Calculated properties

compound; symmetry; system; method; remark; result
Ca₄Se₃; R3̄m; -; rev-vdW-DF2; -; magnetic moment 0.0 μB/atom
Sr₂Pd₃Bi₅; Ibam; -; r2SCAN+rVV10; -; "density 9.48 g/cm³; energy above competing phases 73 meV/atom; cohesive energy 3.53 eV/atom; states at Fermi level 0.48 per eV per atom"
mullite-type Bi₂Fe₄O₉; -; -; PBEsol+DMFT at 600 K with no U on the anions, paramagnetic, at long wavelengths; -; long-wave refractive index by DMFT 2.19
Ag₂Mg₂F₇; Fd3̄m; -; DFT (r2SCAN); -; "density 4.88 g/cm³; energy above competing phases 15 meV/atom; cohesive energy 4.05 eV/atom; states at Fermi level 0.22 per eV per atom"
VSiO₃; C2/c; -; r2SCAN+U; -; "largest atomic moment 2.25 μB; magnetisation 0.00 T; lead of parallel spins over the best other order -146 meV per magnetic atom"
wurtzite-derived MgGeN₂; -; temperature: 300; Boltzmann equation in PET-MAD, on a structure that the potential relaxed and DFT didn't; -; "mean lattice thermal conductivity at 300 K by the Boltzmann equation in a learned potential 63.56 W/(m K); lattice thermal conductivity in its best direction at 300 K by the Boltzmann equation in a learned potential 68.21 W/(m K); lattice thermal conductivity in its worst direction at 300 K by the Boltzmann equation in a learned potential 60.42 W/(m K); ratio of the best direction's lattice thermal conductivity to the worst's at 300 K by the Boltzmann equation in a learned potential 1.13; mean lattice thermal conductivity with one isotope of each element at 300 K by the Boltzmann equation in a learned potential 69.93 W/(m K); mean width of the phonons, as a share of their frequency, at 300 K by the Boltzmann equation in a learned potential 0.41 %"
Sr5In2Bi6; Pbam; -; r2SCAN+rVV10; -; formation energy -0.9 eV/atom
KErTe₂; R3̄m; -; r2SCAN+rVV10; 4f levels left out; theoretical band gap 1.6 eV